Calculated properties

Hg3SnTe2Cl6 [C2/m] | r2SCAN+rVV10 | electrons per atom (filled shells, Hg 5d) 9.9 | band centre from the valence band top (filled shells, Hg 5d) -5.57 eV | electrons per atom (filled shells, Sn 5s) 1.1 | band centre from the valence band top (filled shells, Sn 5s) -8.45 eV | electrons per atom (filled shells, Sn 5p) 1.8 | electrons per atom (filled shells, Te 5s) 1.9
C19H15N3OS [P21] | r2SCAN+rVV10 | electrons per atom (filled shells, N 2p) 3.6 | band centre from the valence band top (filled shells, N 2p) -3.98 eV | electrons per atom (filled shells, S 3p) 3.9 | band centre from the valence band top (filled shells, S 3p) -2.88 eV
Er7IrI12 [R-3] | r2SCAN+rVV10 | electrons per atom (filled shells, Er 5d) 2.0 | electrons per atom (filled shells, Ir 5d) 7.7 | band centre from the valence band top (filled shells, Ir 5d) -2.96 eV | electrons per atom (filled shells, I 5p) 5.3 | band centre from the valence band top (filled shells, I 5p) -4.40 eV
lanthanum silver selenide (LaAg8Se6) [R-3] | DFT (r2SCAN) | electrons per atom (filled shells, Ag 4d) 9.8 | band centre from the Fermi level (filled shells, Ag 4d) -3.70 eV | electrons per atom (filled shells, La 5d) 1.9 | electrons per atom (filled shells, La 4f) 0.2 | band centre from the Fermi level (filled shells, La 4f) -0.91 eV | electrons per atom (filled shells, Se 4p) 4.7
La9Sb16Br3 [P63/m] | r2SCAN+rVV10 | electrons per atom (filled shells, La 5d) 2.1 | electrons per atom (filled shells, La 4f) 0.2 | band centre from the valence band top (filled shells, La 4f) -1.52 eV | electrons per atom (filled shells, Sb 5s) 1.6 | band centre from the valence band top (filled shells, Sb 5s) -8.87 eV | electrons per atom (filled shells, Sb 5p) 3.4
C6H6IKO4S [P21/c] | r2SCAN+rVV10 | electrons per atom (filled shells, O 2p) 4.9 | band centre from the valence band top (filled shells, O 2p) -2.98 eV | electrons per atom (filled shells, S 3p) 1.5 | band centre from the valence band top (filled shells, S 3p) -6.49 eV | electrons per atom (filled shells, I 5p) 4.9 | band centre from the valence band top (filled shells, I 5p) -1.28 eV
rubidium lithium tin oxide (RbLiSnO2) [C2/m] | r2SCAN+rVV10 | electrons per atom (filled shells, O 2p) 5.2 | band centre from the valence band top (filled shells, O 2p) -2.27 eV
rubidium uranium neptunium oxide (Rb2U3NpO12) [C2/m] | r2SCAN+U | electrons per atom (filled shells, Rb 4p) 6.0 | band centre from the valence band top (filled shells, Rb 4p) -10.69 eV | electrons per atom (filled shells, U 6d) 1.6 | band centre from the valence band top (filled shells, U 6d) -4.06 eV | electrons per atom (filled shells, U 5f) 2.4 | band centre from the valence band top (filled shells, U 5f) -2.46 eV
magnesium rhodium silicide (MgRh2Si) [Fm-3m] | DFT (r2SCAN) | electrons per atom (filled shells, Rh 4d) 8.6 | band centre from the Fermi level (filled shells, Rh 4d) -3.52 eV | electrons per atom (filled shells, Si 3p) 3.0 | band centre from the Fermi level (filled shells, Si 3p) -5.15 eV
potassium thallium fluoride (K2TlF3) [C2/m] | DFT (r2SCAN) | electrons per atom (filled shells, K 3p) 6.0 | band centre from the valence band top (filled shells, K 3p) -11.35 eV | electrons per atom (filled shells, Tl 6s) 1.8 | band centre from the valence band top (filled shells, Tl 6s) -2.69 eV | electrons per atom (filled shells, Tl 6p) 0.5 | band centre from the valence band top (filled shells, Tl 6p) -2.61 eV
Y-Sc-Au-In compound YScAuIn [F-43m] | DFT (r2SCAN) | electrons per atom (filled shells, Y 4d) 2.2 | band centre from the Fermi level (filled shells, Y 4d) -2.52 eV | electrons per atom (filled shells, Sc 3d) 1.7 | band centre from the Fermi level (filled shells, Sc 3d) -1.91 eV | electrons per atom (filled shells, Au 5d) 9.6 | band centre from the Fermi level (filled shells, Au 5d) -4.88 eV
rubidium strontium uranium bromide (RbSrUBr6) [P-31c] | r2SCAN+U | electrons per atom (filled shells, Rb 4p) 6.0 | band centre from the valence band top (filled shells, Rb 4p) -11.31 eV | electrons per atom (filled shells, U 6d) 1.7 | electrons per atom (filled shells, U 5f) 3.2 | band centre from the valence band top (filled shells, U 5f) -0.06 eV | electrons per atom (filled shells, Br 4p) 5.5